DD-RSH-CAM gives a Mn_Al center in ordered In0.25Al0.75P [P-43m] (chemically ordered alloy) a nearest-neighbour distance dNN of Mn (neighbour: P), charge +1 of 2.48 Å, an off-center displacement of Mn (charge state +1) of 0.00 Å, a nearest-neighbour distance dNN of Mn (neighbour: P), charge 0 of 2.49 Å, an off-center displacement of Mn (charge state 0) of 0.01 Å, a nearest-neighbour distance dNN of Mn (neighbour: P), charge -1 of 2.49 Å and an off-center displacement of Mn (charge state -1) of 0.00 Å.